First-principles data

In at the coincidence interface of Cu(111) with β-Si3N4(0001), most stable site, one solute atom per 0.50 nm², matched at 9:1 surface cells, rotated by 0°, Si3N4 strained by -0.3% and -0.3%
functional: r²SCAN
remark: an idealized interface, with no sites tried inside the Si3N4
minimum In-Cu distance from the solute: 2.55 Å
minimum In-N distance from the solute: 3.29 Å
minimum In-Si distance from the solute: 3.44 Å
q_Bader of the In solute: 0.48 e
Hirshfeld-projected local moment on the In impurity atom: 0.00 μB
Voronoi volume of the In solute: 14.9 Å³

In at the Σ13 (320)[001] symmetric tilt grain boundary in fcc Cu, most stable site, solute coverage of 1 atom per 0.69 nm²
functional: r²SCAN
minimum In-Cu distance from the solute: 2.71 Å
q_Bader of the In solute: 0.46 e
Voronoi volume of the In solute: 14.7 Å³

In at the coincidence interface of Cu(111) with bcc Ta(110), most stable site, one solute atom per 0.78 nm², matched at 14:10 surface cells, rotated by 10.2°, Ta strained by 3.1% and -2.7%
functional: r²SCAN
remark: an idealized interface, with no sites tried inside the Ta
minimum In-Cu distance from the solute: 2.58 Å
minimum In-Ta distance from the solute: 2.80 Å
q_Bader of the In solute: 0.11 e
Voronoi volume of the In solute: 14.5 Å³